First-principles data

- Cu₃MgCa₂ in R3̄m: r2SCAN resistivity–mean free path product along the worst axis 12.6 ×10⁻¹⁶ Ω m²
- Sc₆N₅ in C2/m: r2SCAN resistivity–mean free path product along the worst axis 29.3 ×10⁻¹⁶ Ω m²